Simulation summary

BaAg$_{2}$VSe$_{3}$S in P1 was studied in DFT-r2SCAN (remark: doubtful: it includes the strain energy of another functional's geometry), where its excess enthalpy over a mechanical mixture of I222 BaAg$_{2}$VS$_{4}$ and I222 BaAg$_{2}$VSe$_{4}$ equals 3.155 meV per atom.